orthorhombic Na2Se2O7 (space group Pnma) was studied in derived from DFT (r²SCAN), where its band gap of the r2SCAN run from which G0W0 starts equals 4.13 eV. Within HSE06, orthorhombic ZnGe(NH3)2(S4)S2 (space group I212121) is found to have a volume of 28.2 Å³ per atom. Within HSE06, tetragonal BaCu2O3 (space group I41/amd) is found to have a calculated least direct gap of 2.76 eV, a density of 5.99 g/cm³ and an energy above competing phases of 46 meV/atom. Within r2SCAN, tetragonal Ni2Pd3Cu2Au (space group P-4m2) is found to have an energy of formation of -0.03 eV per atom.